First-principles data

## IrRh5Co4 [Cmmm]
RPA@PBEsol results
remark: not the ground state; doubtful: it includes the strain energy of another functional's geometry
ΔHf: 0.1 eV atom⁻¹

## V2NiCu [P4/mmm]
r2SCAN results
ΔHf: 0.0 eV atom⁻¹

## Ta2Rh2In [I4/mmm]
PET-OMAD-S (machine-learned potential) results
ΔHf: -0.4 eV atom⁻¹

## BaMoSe4 [I4_1/a]
SCAN results
remark: doubtful: it includes the strain energy of another functional's geometry
ΔHf: -0.9 eV atom⁻¹

## PdIr2Si2 [P-3m1]
LDA results
ΔHf: -0.6 eV atom⁻¹

## Ti2Au3 [C2/m]
PBEsol results
ΔHf: -0.4 eV atom⁻¹

## Rb2YScS4 [P-3m1]
LDA results
remark: doubtful: it includes the strain energy of another functional's geometry
ΔHf: -1.9 eV atom⁻¹

## KTaSe2 [P-6m2]
r2SCAN results
ΔHf: -1.1 eV atom⁻¹

## EuLaPt2Zn2 [P-3m1]
MACE-MPA-0 (machine-learned potential) results
ΔHf: -0.9 eV atom⁻¹

## TaMoPd2 [Cmmm]
HSE06 results
remark: doubtful: it includes the strain energy of another functional's geometry
ΔHf: -0.2 eV atom⁻¹

## MgYAgAu [I4/mmm]
HSE06 results
ΔHf: -0.5 eV atom⁻¹

## potassium pentafluoroaluminate [P4/mmm]
LDA results
ΔHf: -3.6 eV atom⁻¹

## RbK3Na2As2 [P3m1]
MACE-MPA-0 (machine-learned potential) results
ΔHf: -0.4 eV atom⁻¹

## HgAs2 [Fmmm]
r2SCAN+rVV10+SOC results
ΔHf: 0.3 eV atom⁻¹

## BaPb2F6 [Immm]
PBEsol results
ΔHf: -2.9 eV atom⁻¹

## HfWC [P31m]
PBEsol results
ΔHf: -0.5 eV atom⁻¹

## CaLaCu [Cmcm]
WC results
ΔHf: 0.0 eV atom⁻¹

## Li4Ba2Ca2Sb3As [Cm]
PBEsol results
remark: doubtful: it relaxed to a cell whose proportions differ from the given one's by over 8%
ΔHf: -1.0 eV atom⁻¹

## TiNbSnC [P6_3mc]
HSE06 results
ΔHf: -0.7 eV atom⁻¹

## CaHOBr [P63mc]
LDA results
ΔHf: -2.3 eV atom⁻¹

## Pt7Ag [Fm-3m]
PET-OMat-S (machine-learned potential) results
ΔHf: 0.0 eV atom⁻¹

## Ta4NbWC3 [P3m1]
HSE06 results
ΔHf: -0.6 eV atom⁻¹

## eta-Hf3N2 [R-3m]
RPA@r2SCAN results
ΔHf: -1.5 eV atom⁻¹

## B7P4Sb3 [R3m]
vdW-DF-cx results
remark: doubtful: it includes the strain energy of another functional's geometry
ΔHf: 0.1 eV atom⁻¹

## LaY2O4I [P4/mmm]
MACE-MPA-0 (machine-learned potential) results
ΔHf: -3.3 eV atom⁻¹

## Cu3Si [P4/mmm]
HSE06 results
ΔHf: 0.1 eV atom⁻¹
expt.: Cu3Si (phase not stated): formation enthalpy -13.6 kJ/mol, or -0.0352 eV/atom

## BaIrPdO6 [P312]
HSE06 results
ΔHf: -1.1 eV atom⁻¹

## FrAg4Br5 [Immm]
PET-MAD-S 1.6 (machine-learned potential) results
ΔHf: -0.7 eV atom⁻¹

## SrPdZn4 [P-6m2]
MS-PBEl results
remark: doubtful: it includes the strain energy of another functional's geometry
ΔHf: -0.3 eV atom⁻¹

## AgGaTe2O8 [C2/m]
PBEsol results
ΔHf: -0.9 eV atom⁻¹

## Ti2Ge [I4/mmm]
vdW-DF-cx results
remark: doubtful: it includes the strain energy of another functional's geometry
ΔHf: -0.6 eV atom⁻¹

## CaTl2Br4 [C2/m]
SevenNet-l3i5 (machine-learned potential) results
ΔHf: -1.5 eV atom⁻¹